slab model of the monoclinic Hf₀.₅Zr₀.₅O₂ (1̄11) surface (P21/c, free-standing, 6 cation layers), Hf/Zr alternate-plane ordering, clean, 1 Be-for-Hf substitution and 1 V_O per 44 Å² surface unit cell, dopants in the surface cation plane
functional: r2SCAN+rVV10
remark: not checked against measurements
mean change on doping in the bond vectors of cation layer 1 (counted from the face near the dopants): 0.64 Å
mean change on doping in the bond vectors of cation layer 2 (counted from the face near the dopants): 0.08 Å
mean change on doping in the bond vectors of cation layer 3 (counted from the face near the dopants): 0.03 Å
mean change on doping in the bond vectors of cation layer 4 (counted from the face near the dopants): 0.01 Å
mean change on doping in the bond vectors of cation layer 5 (counted from the face near the dopants): 0.01 Å
mean change on doping in the bond vectors of cation layer 6 (counted from the face near the dopants): 0.00 Å

O_i close to the Ge(001)–HfO₂ boundary, 0.5 Å into the Ge from interface 1, the upper (001) face of Ge against HfO2, bonded to 2 Ge at charge +2, bonded to 1 Ge + 1 Hf at charge -2, Fermi level at the VBM of Ge, against O2 molecules
functional: r²SCAN
remark: one site in one model; includes a wider rearrangement of the stack; not converged with the cell's size; not checked against measurements
formation energy (charge +1): -2.98 eV
formation energy (charge 0): -3.20 eV

hafnium zirconate (Pc), Zr-site Y (YZr), polar orthorhombic phase, Hf and Zr in alternate (001) planes, charge 0, spin 1/2, about C1 symmetry, nucleus: Y with 7 O at 2.15 to 2.38 Å, part of the defect, 2.38 Å from the atom with the most spin
functional: HSE06
remark: a lower, rearranged state exists; the isotropic part lacks core polarization
isotropic ⁸⁹Y hyperfine coupling a: 1.25 MHz
axial ⁸⁹Y hyperfine coupling b (A∥ = a + 2b): -0.54 MHz

amorphous indium gallium zinc oxide with an atomic ratio of In:Ga:Zn = 1:1:4, Zn atom (bonded to 4 O at 1.99 to 2.01 Å), quenched structure 5, no defects
functional: r2SCAN with semicore states
remark: such values missed their lab check; a learned potential made the glass
quadrupole coupling C_Q of ⁶⁷Zn: -16.4 MHz

isolated Os⁰–Tl⁰ atom pair, lowest electronic state found, relative to the separated-atom limit
functional: scalar-relativistic LDA
remark: not checked against measurements; lacks spin-orbit coupling, which matters here
interaction energy (1.2 Å apart): 141.5 eV
interaction energy (1.3 Å apart): 91.52 eV
interaction energy (1.4 Å apart): 59.03 eV
interaction energy (1.5 Å apart): 37.83 eV
interaction energy (1.6 Å apart): 23.87 eV
interaction energy (1.8 Å apart): 8.296 eV

Ge₄Se₃S (P1̄), Ge-site Nb (NbGe), ordered alloy, Wyckoff 2i, site coordination 1 S + 2 Se, d_avg = 2.53 Å
functional: HSE06
lowest stable charge: -1 e

amorphous In-Ga-Zn oxide (In:Ga:Zn = 2:1:3), O atom (bonded to 1 In, 1 Ga and 1 Zn; 3.25 Å from the defect) at interstitial H (charge -1; as H on metal; nearest metals Zn at 1.6 Å, In at 1.9 Å, Zn at 2.4 Å, Zn at 2.5 Å and Ga at 2.9 Å)
functional: r²SCAN
remark: not checked against measurements; a learned potential made the glass; usually not the lowest form at this charge; without the cell's charged background, about 0.2 eV higher per unit of positive charge; with the core hole its sign may differ
initial-state O 1s binding-energy shift (relative to its element's mean in the defect-free film): 0.28 eV
initial-state O 1s binding-energy shift (relative to the same atom without the defect): 0.05 eV

elemental silicon, N-C pair (Nᵢ–C_Si), spin state with total moment 0 μB for defect charge +1 and 1 μB for defect charge 0
functional: r²SCAN
remark: the carrier changes its orbital on the way; such barriers missed their lab check, and real ones can be far lower
classical capture barrier from the configuration-coordinate curves (hole capture at charge 0): 0.00 eV
Marcus capture barrier (hole capture at charge 0): 0.00 eV

entrance complex for the Ga(C₂H₄)(C₂H₅)₂ + HBr abstraction channel of the gas-phase Br + Ga(C₂H₅)₃ reaction, doublet state
functional: ωB97X-D3(BJ)
entropy at 298 K and 1 bar relative to the separated reactants: -104.6 J/(mol K)
Ga-Br distance (additional bond between the two reactants): 2.34 Å
Ga-Br Mayer bond order (additional bond between the two reactants): 0.95
total Hirshfeld charge on the first reactant's atoms: 0.28 e
net spin population on the first reactant's atoms: 0.97

bare (0001)-oriented slab of hexagonal La₂O₃, surface O atom (bonded to 3 La, and to Mo of the adsorbate; 0.3 Å above the adsorbate-free surface's top heavy atom) beside intact adsorbed MoO2Cl2, areal coverage of 0.83 per square nanometer
functional: r2SCAN ΔSCF on r2SCAN+rVV10 geometries
remark: its lab check passed, but had no case like this; the substrate's O line converged slowly
initial-state part of the O 1s shift (relative to the substrate's own line): 1.65 eV

Ru (P63/mmc), randomly placed In atoms on Ru sites, 12.0 per 100 lattice sites
functional: PBEsol
shortest distance from In to the nearest In: 2.72 Å
shortest distance from In to the nearest Ru: 2.63 Å
shortest distance from Ru to the nearest Ru: 2.50 Å

monoclinic HfO2(001) on amorphous SiO2, Hf atom (bonded to 5 O at 1.96 to 2.17 Å; 1.9 Å from the defect's centre; 1.7 Å into the monoclinic HfO2 from the interface) at an O vacancy (charge +1; spin moment 1 μB; 0.8 Å into the monoclinic HfO2 from the interface) in a stack
functional: r2SCAN ΔSCF on HSE06 geometries
remark: atoms' shifts narrowly missed their lab check; one small model of the interface; the mean of any spin-split line; the frozen core made Hf's shifts 21% too large in test molecules
core-level Hf 4f binding-energy shift (relative to the mean line inside the monoclinic HfO2 without the defect): 0.22 eV